Simulation summary

Within transition-state theory with Eckart tunneling on ωB97M-V//ωB97X-D3(BJ), the gas-phase ligand exchange Si(CH3)3(N(CH3)2) + Zn(C2H5)2 → Si(CH2CH3)(CH3)3 + Zn(N(CH3)2)(C2H5) (remark: not checked against measurements) is found to have a log10 k at 100 °C (high-pressure limit, k in cm³ molecule⁻¹ s⁻¹) of -35.5, a log10 k at 200 °C (high-pressure limit, k in cm³ molecule⁻¹ s⁻¹) of -31.7, a log10 k at 300 °C (high-pressure limit, k in cm³ molecule⁻¹ s⁻¹) of -29.2 and a log10 k at 400 °C (high-pressure limit, k in cm³ molecule⁻¹ s⁻¹) of -27.4.
Within transition-state theory with Eckart tunneling on PBE0-D3(BJ)//ωB97X-D3(BJ), the gas-phase reaction SiCl3(CH2CH2CH3) + Si(OH)(OSiH3)3 → Si(OSiH3)3(OSiCl2(CH2CH2CH3)) + HCl (second reactant: a molecular model of a lone silanol; surface modeled: silica) (remark: not checked against measurements; part of the path wasn't followed, so the barrier may be higher) is found to have a log10 k at 100 °C (high-pressure limit, k in cm³ molecule⁻¹ s⁻¹) of -25.0, a log10 k at 200 °C (high-pressure limit, k in cm³ molecule⁻¹ s⁻¹) of -23.5, a log10 k at 300 °C (high-pressure limit, k in cm³ molecule⁻¹ s⁻¹) of -22.5 and a log10 k at 400 °C (high-pressure limit, k in cm³ molecule⁻¹ s⁻¹) of -21.8.
the gas-phase reaction Hf(CH3O)(MeCp)2(CH3) + SiH3NHSiH3 → Hf(N(SiH3)2)(CH3O)(MeCp)2 + CH4 (second reactant: a molecular model of an imide bridge; surface modeled: silicon nitride) was studied in transition-state theory with Eckart tunneling on PW6B95-D3(BJ)//ωB97X-D3(BJ) (remark: not checked against measurements), where its log10 k at 100 °C (high-pressure limit, k in cm³ molecule⁻¹ s⁻¹) equals -28.0, its log10 k at 200 °C (high-pressure limit, k in cm³ molecule⁻¹ s⁻¹) equals -25.9, its log10 k at 300 °C (high-pressure limit, k in cm³ molecule⁻¹ s⁻¹) equals -24.5 and its log10 k at 400 °C (high-pressure limit, k in cm³ molecule⁻¹ s⁻¹) equals -23.4.
the ligand redistribution BBr₃(g) + BH₃(g) → BHBr₂(g) + BH₂Br(g) was studied in transition-state theory with Eckart tunneling on CCSD(T)//ωB97X-D3(BJ) (remark: not checked against measurements; overstated, as the saddle lies below the reactants; its basis overbinds saddles with such heavy atoms, so the barrier is probably too low), where its log10 k at 100 °C (high-pressure limit, k in cm³ molecule⁻¹ s⁻¹) equals -12.0, its log10 k at 200 °C (high-pressure limit, k in cm³ molecule⁻¹ s⁻¹) equals -12.1, its log10 k at 300 °C (high-pressure limit, k in cm³ molecule⁻¹ s⁻¹) equals -12.2 and its log10 k at 400 °C (high-pressure limit, k in cm³ molecule⁻¹ s⁻¹) equals -12.2.
Within transition-state theory with Eckart tunneling on PW6B95-D3(BJ)//ωB97X-D3(BJ), the gas-phase reaction Hf(CH3)2Cp2 + cyclo[NHSiH2NHSiH2] → Hf(NHSiH2NHSiH2(cyclo[CHCHCHCHCH]))(CH3)2Cp (second reactant: a molecular model of a silazane ring of two Si; surface modeled: silicon nitride) (remark: not checked against measurements; another of the model's groups binds in the highest saddle, which may lie too low; a structure keeps a stray imaginary mode; part of the path wasn't followed, so the barrier may be higher) is found to have a log10 k at 100 °C (high-pressure limit, k in cm³ molecule⁻¹ s⁻¹) of -27.6, a log10 k at 200 °C (high-pressure limit, k in cm³ molecule⁻¹ s⁻¹) of -25.2, a log10 k at 300 °C (high-pressure limit, k in cm³ molecule⁻¹ s⁻¹) of -23.6 and a log10 k at 400 °C (high-pressure limit, k in cm³ molecule⁻¹ s⁻¹) of -22.5.
Within transition-state theory with Eckart tunneling on PW6B95-D3(BJ)//ωB97X-D3(BJ), the gas-phase oxidative addition Ru(Me-amd)2(CO) + HCl → RuH(Me-amd)2Cl(CO) (Me-amd: N,N'-dimethylacetamidinate) (remark: the same calculation in ωB97M-V missed its lab check on rates; part of the path wasn't followed, so the barrier may be higher; one step's saddle wasn't found in DFT; overstated, as the saddle lies below the reactants; may be far slower at low pressure) is found to have a log10 k at 100 °C (high-pressure limit, k in cm³ molecule⁻¹ s⁻¹) of -11.4, a log10 k at 200 °C (high-pressure limit, k in cm³ molecule⁻¹ s⁻¹) of -11.7, a log10 k at 300 °C (high-pressure limit, k in cm³ molecule⁻¹ s⁻¹) of -11.9 and a log10 k at 400 °C (high-pressure limit, k in cm³ molecule⁻¹ s⁻¹) of -12.0.
the gas-phase ligand exchange MoH2Cp2 + SiH2Cl2 → MoHCp2Cl + SiH3Cl was studied in transition-state theory with Eckart tunneling on PW6B95-D3(BJ)//ωB97X-D3(BJ) (remark: not checked against measurements), where its log10 k at 100 °C (high-pressure limit, k in cm³ molecule⁻¹ s⁻¹) equals -31.1, its log10 k at 200 °C (high-pressure limit, k in cm³ molecule⁻¹ s⁻¹) equals -27.6, its log10 k at 300 °C (high-pressure limit, k in cm³ molecule⁻¹ s⁻¹) equals -25.3 and its log10 k at 400 °C (high-pressure limit, k in cm³ molecule⁻¹ s⁻¹) equals -23.6.
Within transition-state theory with Eckart tunneling on ωB97M-V//ωB97X-D3(BJ), gas-phase silyl group transfer between TiCl₄ and Si₂Cl₆ producing Ti(SiCl₃)Cl₃ and SiCl₄ (remark: not checked against measurements) is found to have a log10 k at 100 °C (high-pressure limit, k in cm³ molecule⁻¹ s⁻¹) of -46.7, a log10 k at 200 °C (high-pressure limit, k in cm³ molecule⁻¹ s⁻¹) of -40.1, a log10 k at 300 °C (high-pressure limit, k in cm³ molecule⁻¹ s⁻¹) of -35.7 and a log10 k at 400 °C (high-pressure limit, k in cm³ molecule⁻¹ s⁻¹) of -32.6.
Within transition-state theory with Eckart tunneling on PW6B95-D3(BJ)//ωB97X-D3(BJ), gas-phase silyl group transfer between TaI₅ and SiH₂Cl₂ producing Ta(SiHCl₂)I₄ and HI (remark: not checked against measurements) is found to have a log10 k at 100 °C (high-pressure limit, k in cm³ molecule⁻¹ s⁻¹) of -28.1, a log10 k at 200 °C (high-pressure limit, k in cm³ molecule⁻¹ s⁻¹) of -25.5, a log10 k at 300 °C (high-pressure limit, k in cm³ molecule⁻¹ s⁻¹) of -23.7 and a log10 k at 400 °C (high-pressure limit, k in cm³ molecule⁻¹ s⁻¹) of -22.5.
Within transition-state theory with Eckart tunneling on r²SCAN-D4//ωB97X-D3(BJ), the gas-phase abstraction Ru(C6H6)(chd) + OH → Ru(cyclo[CH2CHCHCHCHCH])(C6H6) + H2O (chd: 1,3-cyclohexadiene) (remark: not checked against measurements; in ωB97M-V at 300 °C it's limited by collisions, so only an upper bound; part of the path wasn't followed, so the barrier may be higher; overstated, as the saddle lies below the reactants) is found to have a log10 k at 100 °C (high-pressure limit, k in cm³ molecule⁻¹ s⁻¹) of -9.3, a log10 k at 200 °C (high-pressure limit, k in cm³ molecule⁻¹ s⁻¹) of -9.2, a log10 k at 300 °C (high-pressure limit, k in cm³ molecule⁻¹ s⁻¹) of -9.2 and a log10 k at 400 °C (high-pressure limit, k in cm³ molecule⁻¹ s⁻¹) of -9.1.
the homogeneous gas reaction IrH(CO)₄ + CH₃ → Ir(CO)₄ + CH₄ (abstraction route) was studied in transition-state theory with Eckart tunneling on ωB97M-V//ωB97X-D3(BJ) (remark: not checked against measurements; strong spin-orbit coupling is left out), where its log10 k at 100 °C (high-pressure limit, k in cm³ molecule⁻¹ s⁻¹) equals -13.7, its log10 k at 200 °C (high-pressure limit, k in cm³ molecule⁻¹ s⁻¹) equals -13.5, its log10 k at 300 °C (high-pressure limit, k in cm³ molecule⁻¹ s⁻¹) equals -13.3 and its log10 k at 400 °C (high-pressure limit, k in cm³ molecule⁻¹ s⁻¹) equals -13.2.
Within transition-state theory with Eckart tunneling on r²SCAN-D4//ωB97X-D3(BJ), the ligand redistribution WF₆(g) + Al(CH₃)₃(g) → W(CH₃)F₅(g) + Al(CH₃)₂F(g) (remark: not checked against measurements) is found to have a log10 k at 100 °C (high-pressure limit, k in cm³ molecule⁻¹ s⁻¹) of -16.5, a log10 k at 200 °C (high-pressure limit, k in cm³ molecule⁻¹ s⁻¹) of -16.1, a log10 k at 300 °C (high-pressure limit, k in cm³ molecule⁻¹ s⁻¹) of -15.8 and a log10 k at 400 °C (high-pressure limit, k in cm³ molecule⁻¹ s⁻¹) of -15.6.
Within transition-state theory with Eckart tunneling on ωB97M-V//ωB97X-D3(BJ), the gas-phase oxidative addition Ir(acac)(CO)2 + N2H4 → Ir(acac)(NH2)2(CO)2 (acac: acetylacetonate) (remark: this method missed its lab check on rates; spin-contaminated; may be far slower at low pressure) is found to have a log10 k at 100 °C (high-pressure limit, k in cm³ molecule⁻¹ s⁻¹) of -43.9, a log10 k at 200 °C (high-pressure limit, k in cm³ molecule⁻¹ s⁻¹) of -37.6, a log10 k at 300 °C (high-pressure limit, k in cm³ molecule⁻¹ s⁻¹) of -33.5 and a log10 k at 400 °C (high-pressure limit, k in cm³ molecule⁻¹ s⁻¹) of -30.5.
Within transition-state theory with Eckart tunneling on ωB97M-V//ωB97X-D3(BJ), the gas-phase silylation MoO2(acac)2 + Si2H6 → MoO2(SiH3)(acac) + SiH3OC(CH3)(CHC(CH3)(O)) (acac: acetylacetonate) (remark: not checked against measurements; part of the path wasn't followed, so the barrier may be higher) is found to have a log10 k at 100 °C (high-pressure limit, k in cm³ molecule⁻¹ s⁻¹) of -39.2, a log10 k at 200 °C (high-pressure limit, k in cm³ molecule⁻¹ s⁻¹) of -34.3, a log10 k at 300 °C (high-pressure limit, k in cm³ molecule⁻¹ s⁻¹) of -31.0 and a log10 k at 400 °C (high-pressure limit, k in cm³ molecule⁻¹ s⁻¹) of -28.7.
Within transition-state theory with Eckart tunneling on ωB97M-V//ωB97X-D3(BJ), the gas-phase abstraction GeCl4 + H → GeCl3 + HCl is found to have a log10 k at 100 °C (high-pressure limit, k in cm³ molecule⁻¹ s⁻¹) of -16.2, a log10 k at 200 °C (high-pressure limit, k in cm³ molecule⁻¹ s⁻¹) of -14.9, a log10 k at 300 °C (high-pressure limit, k in cm³ molecule⁻¹ s⁻¹) of -14.0 and a log10 k at 400 °C (high-pressure limit, k in cm³ molecule⁻¹ s⁻¹) of -13.4.
the gas-phase reaction MoOCl4 + SiH(OSiH3)3 → MoO(Si(OSiH3)3)Cl3 + HCl (second reactant: a molecular model of a hydride; surface modeled: silica) was studied in transition-state theory with Eckart tunneling on PBE0-D3(BJ)//ωB97X-D3(BJ) (ωB97X-V for some structures) (remark: not checked against measurements), where its log10 k at 100 °C (high-pressure limit, k in cm³ molecule⁻¹ s⁻¹) equals -27.9, its log10 k at 200 °C (high-pressure limit, k in cm³ molecule⁻¹ s⁻¹) equals -25.2, its log10 k at 300 °C (high-pressure limit, k in cm³ molecule⁻¹ s⁻¹) equals -23.4 and its log10 k at 400 °C (high-pressure limit, k in cm³ molecule⁻¹ s⁻¹) equals -22.1.
Within transition-state theory with Eckart tunneling on ωB97M-V//ωB97X-D3(BJ), the protonolysis reaction HfF₄(g) + HCOOH(g) → Hf(HCOO)F₃(g) + HF(g) (remark: this method missed its lab check on rates; overstated, as the saddle lies below the reactants) is found to have a log10 k at 100 °C (high-pressure limit, k in cm³ molecule⁻¹ s⁻¹) of -12.1, a log10 k at 200 °C (high-pressure limit, k in cm³ molecule⁻¹ s⁻¹) of -12.5, a log10 k at 300 °C (high-pressure limit, k in cm³ molecule⁻¹ s⁻¹) of -12.7 and a log10 k at 400 °C (high-pressure limit, k in cm³ molecule⁻¹ s⁻¹) of -12.9.
the gas-phase silylation Ru(Me-amd)2(CO)2 + Si2H6 → Ru(Me-amd)(SiH3)(CO)2 + SiH3N(C(CH3)(NCH3))(CH3) (Me-amd: N,N'-dimethylacetamidinate) was studied in transition-state theory with Eckart tunneling on PW6B95-D3(BJ)//ωB97X-D3(BJ) (remark: not checked against measurements), where its log10 k at 100 °C (high-pressure limit, k in cm³ molecule⁻¹ s⁻¹) equals -30.2, its log10 k at 200 °C (high-pressure limit, k in cm³ molecule⁻¹ s⁻¹) equals -27.2, its log10 k at 300 °C (high-pressure limit, k in cm³ molecule⁻¹ s⁻¹) equals -25.2 and its log10 k at 400 °C (high-pressure limit, k in cm³ molecule⁻¹ s⁻¹) equals -23.8.
the homogeneous gas reaction MoO₂F₂ + Si₂H₆ → MoO(SiH₃O)(SiH₃)F₂ (addition route) was studied in transition-state theory with Eckart tunneling on CCSD(T)//ωB97X-D3(BJ) (remark: not checked against measurements; may be far slower at low pressure; its basis overbinds saddles with such heavy atoms, so the barrier is probably too low), where its log10 k at 100 °C (high-pressure limit, k in cm³ molecule⁻¹ s⁻¹) equals -31.5, its log10 k at 200 °C (high-pressure limit, k in cm³ molecule⁻¹ s⁻¹) equals -27.9, its log10 k at 300 °C (high-pressure limit, k in cm³ molecule⁻¹ s⁻¹) equals -25.6 and its log10 k at 400 °C (high-pressure limit, k in cm³ molecule⁻¹ s⁻¹) equals -23.9.
Within transition-state theory with Eckart tunneling on r²SCAN-D4//ωB97X-D3(BJ), the ligand redistribution SiBr₄(g) + SiH₃N(CH₃)₂(g) → SiBr₃N(CH₃)₂(g) + SiH₃Br(g) (remark: not checked against measurements; part of the path wasn't followed, so the barrier may be higher) is found to have a log10 k at 100 °C (high-pressure limit, k in cm³ molecule⁻¹ s⁻¹) of -27.6, a log10 k at 200 °C (high-pressure limit, k in cm³ molecule⁻¹ s⁻¹) of -25.1, a log10 k at 300 °C (high-pressure limit, k in cm³ molecule⁻¹ s⁻¹) of -23.5 and a log10 k at 400 °C (high-pressure limit, k in cm³ molecule⁻¹ s⁻¹) of -22.3.
the gas-phase reaction HN(CH3)2 + SiF(OSiH3)3 → HF + Si(OSiH3)3(N(CH3)2) (second reactant: a molecular model of a fluoride; surface modeled: silica) was studied in transition-state theory with Eckart tunneling on r²SCAN-D4//ωB97X-D3(BJ) (remark: not checked against measurements), where its log10 k at 100 °C (high-pressure limit, k in cm³ molecule⁻¹ s⁻¹) equals -24.1, its log10 k at 200 °C (high-pressure limit, k in cm³ molecule⁻¹ s⁻¹) equals -22.4, its log10 k at 300 °C (high-pressure limit, k in cm³ molecule⁻¹ s⁻¹) equals -21.2 and its log10 k at 400 °C (high-pressure limit, k in cm³ molecule⁻¹ s⁻¹) equals -20.4.
Within transition-state theory with Eckart tunneling on CCSD(T)//ωB97X-D3(BJ) (ωB97X-V for some structures), gas-phase silyl group transfer between MoOF₄ and SiH₄ producing MoO(SiH₃)F₃ and HF (remark: not checked against measurements; its basis overbinds saddles with such heavy atoms, so the barrier is probably too low) is found to have a log10 k at 100 °C (high-pressure limit, k in cm³ molecule⁻¹ s⁻¹) of -38.0, a log10 k at 200 °C (high-pressure limit, k in cm³ molecule⁻¹ s⁻¹) of -32.7, a log10 k at 300 °C (high-pressure limit, k in cm³ molecule⁻¹ s⁻¹) of -29.1 and a log10 k at 400 °C (high-pressure limit, k in cm³ molecule⁻¹ s⁻¹) of -26.6.
Within transition-state theory with Eckart tunneling on r²SCAN-D4//ωB97X-D3(BJ), gas-phase abstraction from InCl₃ by atomic hydrogen to form InCl₂ and HCl (remark: overstated, as the saddle lies below the reactants) is found to have a log10 k at 100 °C (high-pressure limit, k in cm³ molecule⁻¹ s⁻¹) of -8.7, a log10 k at 200 °C (high-pressure limit, k in cm³ molecule⁻¹ s⁻¹) of -8.8, a log10 k at 300 °C (high-pressure limit, k in cm³ molecule⁻¹ s⁻¹) of -8.9 and a log10 k at 400 °C (high-pressure limit, k in cm³ molecule⁻¹ s⁻¹) of -9.0.
Within transition-state theory with Eckart tunneling on ωB97M-V//ωB97X-D3(BJ), the protonolysis reaction GaF₃(g) + HCOOH(g) → Ga(HCOO)F₂(g) + HF(g) (remark: this method missed its lab check on rates; in ωB97M-V at 300 °C it's limited by collisions, so only an upper bound; overstated, as the saddle lies below the reactants) is found to have a log10 k at 100 °C (high-pressure limit, k in cm³ molecule⁻¹ s⁻¹) of -9.4, a log10 k at 200 °C (high-pressure limit, k in cm³ molecule⁻¹ s⁻¹) of -9.4, a log10 k at 300 °C (high-pressure limit, k in cm³ molecule⁻¹ s⁻¹) of -9.4 and a log10 k at 400 °C (high-pressure limit, k in cm³ molecule⁻¹ s⁻¹) of -9.6.
the gas-phase reaction CoCp(CO) + Si(CH3)(OSiH3)3 → Co(Si(OSiH3)3)(CH3)Cp(CO) (second reactant: a molecular model of a methyl; surface modeled: a low-k organosilicate) was studied in transition-state theory with Eckart tunneling on r²SCAN-D4//ωB97X-D3(BJ) (remark: not checked against measurements; another of the model's groups binds in the highest saddle, which may lie too low; needs a change of spin, so may be far slower; a path in another spin may be far faster), where its log10 k_HPL (singlet pathway, T = 100 °C, k in cm³/molecule/s) equals -21.6, its log10 k_HPL (singlet pathway, T = 200 °C, k in cm³/molecule/s) equals -20.8, its log10 k_HPL (singlet pathway, T = 300 °C, k in cm³/molecule/s) equals -20.2 and its log10 k_HPL (singlet pathway, T = 400 °C, k in cm³/molecule/s) equals -19.8.
the homogeneous gas reaction AlH(CH₃)₂ + NH₂ → AlH(CH₂)(CH₃) + NH₃ (abstraction route) was studied in transition-state theory with Eckart tunneling on PBE0-D3(BJ)//ωB97X-D3(BJ) (remark: overstated, as the saddle lies below the reactants), where its log10 k at 100 °C (high-pressure limit, k in cm³ molecule⁻¹ s⁻¹) equals -9.2, its log10 k at 200 °C (high-pressure limit, k in cm³ molecule⁻¹ s⁻¹) equals -9.4, its log10 k at 300 °C (high-pressure limit, k in cm³ molecule⁻¹ s⁻¹) equals -9.8 and its log10 k at 400 °C (high-pressure limit, k in cm³ molecule⁻¹ s⁻¹) equals -10.2.
Within transition-state theory with Eckart tunneling on ωB97M-V//ωB97X-D3(BJ), the gas-phase abstraction Ru(CH2CHCHCH2)(PhEt) + OH → Ru(cyclo[C(CHCH3)CHCHCHCHCH])(CH2CHCHCH2) + H2O (PhEt: ethylbenzene) (remark: not checked against measurements; in ωB97M-V at 300 °C it's limited by collisions, so only an upper bound; overstated, as the saddle lies below the reactants) is found to have a log10 k at 100 °C (high-pressure limit, k in cm³ molecule⁻¹ s⁻¹) of -9.3, a log10 k at 200 °C (high-pressure limit, k in cm³ molecule⁻¹ s⁻¹) of -9.2, a log10 k at 300 °C (high-pressure limit, k in cm³ molecule⁻¹ s⁻¹) of -9.3 and a log10 k at 400 °C (high-pressure limit, k in cm³ molecule⁻¹ s⁻¹) of -9.6.
Within transition-state theory with Eckart tunneling on ωB97M-V//ωB97X-D3(BJ), the gas-phase abstraction HfI4 + SiH3 → HfI3 + SiH3I (remark: not checked against measurements; a lower saddle may exist; strong spin-orbit coupling is left out) is found to have a log10 k at 100 °C (high-pressure limit, k in cm³ molecule⁻¹ s⁻¹) of -19.2, a log10 k at 200 °C (high-pressure limit, k in cm³ molecule⁻¹ s⁻¹) of -18.1, a log10 k at 300 °C (high-pressure limit, k in cm³ molecule⁻¹ s⁻¹) of -17.3 and a log10 k at 400 °C (high-pressure limit, k in cm³ molecule⁻¹ s⁻¹) of -16.8.
the vapor-phase oxidative addition (OA) step Ru(CH₂CHCHCH₂)(CO)₂ + NH₃ → RuH(CH₂CHCHCH₂)(NH₂)(CO)₂ was studied in transition-state theory with Eckart tunneling on CCSD(T)//ωB97X-D3(BJ) (remark: the same calculation in ωB97M-V missed its lab check on rates; part of the path wasn't followed, so the barrier may be higher; may be far slower at low pressure; its basis overbinds saddles with such heavy atoms, so the barrier is probably too low), where its log10 k at 100 °C (high-pressure limit, k in cm³ molecule⁻¹ s⁻¹) equals -25.7, its log10 k at 200 °C (high-pressure limit, k in cm³ molecule⁻¹ s⁻¹) equals -23.2, its log10 k at 300 °C (high-pressure limit, k in cm³ molecule⁻¹ s⁻¹) equals -21.5 and its log10 k at 400 °C (high-pressure limit, k in cm³ molecule⁻¹ s⁻¹) equals -20.3.
the ligand redistribution MoOCl₃(g) + BH₃(g) → MoH(O)Cl₂(g) + BH₂Cl(g) was studied in transition-state theory with Eckart tunneling on CCSD(T)//ωB97X-D3(BJ) (remark: not checked against measurements; in ωB97M-V at 300 °C it's limited by collisions, so only an upper bound; overstated, as the saddle lies below the reactants; its basis overbinds saddles with such heavy atoms, so the barrier is probably too low), where its log10 k at 100 °C (high-pressure limit, k in cm³ molecule⁻¹ s⁻¹) equals -9.2, its log10 k at 200 °C (high-pressure limit, k in cm³ molecule⁻¹ s⁻¹) equals -9.2, its log10 k at 300 °C (high-pressure limit, k in cm³ molecule⁻¹ s⁻¹) equals -9.3 and its log10 k at 400 °C (high-pressure limit, k in cm³ molecule⁻¹ s⁻¹) equals -9.8.
the gas-phase reaction SiCl(CH3)3 + Si(OH)(OSiH3)3 → Si(OH)(CH3)3 + SiCl(OSiH3)3 (second reactant: a molecular model of a lone silanol; surface modeled: silica) was studied in transition-state theory with Eckart tunneling on ωB97M-V//ωB97X-D3(BJ) (remark: not checked against measurements; a lower saddle may exist), where its log10 k at 100 °C (high-pressure limit, k in cm³ molecule⁻¹ s⁻¹) equals -30.7, its log10 k at 200 °C (high-pressure limit, k in cm³ molecule⁻¹ s⁻¹) equals -27.9, its log10 k at 300 °C (high-pressure limit, k in cm³ molecule⁻¹ s⁻¹) equals -26.0 and its log10 k at 400 °C (high-pressure limit, k in cm³ molecule⁻¹ s⁻¹) equals -24.6.
Within transition-state theory with Eckart tunneling on ωB97M-V//ωB97X-D3(BJ), the gas-phase reaction Hf(CH3)2Cp2 + SiCl(OSiH3)3 → Hf(CH3)Cp2Cl + Si(CH3)(OSiH3)3 (second reactant: a molecular model of a chloride; surface modeled: silica) (remark: not checked against measurements; part of the path wasn't followed, so the barrier may be higher) is found to have a log10 k at 100 °C (high-pressure limit, k in cm³ molecule⁻¹ s⁻¹) of -34.4, a log10 k at 200 °C (high-pressure limit, k in cm³ molecule⁻¹ s⁻¹) of -31.0, a log10 k at 300 °C (high-pressure limit, k in cm³ molecule⁻¹ s⁻¹) of -28.8 and a log10 k at 400 °C (high-pressure limit, k in cm³ molecule⁻¹ s⁻¹) of -27.2.